fcc Rh Σ3(112)[1-10] symmetric tilt GB with B solute, interstitial solute, 2.83×10¹⁴ atoms/cm² by r2SCAN → minimum B-Rh internuclear distance 2.09 Å, net Bader charge of the B solute atom 0.18 e, GB expansion along the plane normal, referenced to the clean GB 0.12 Å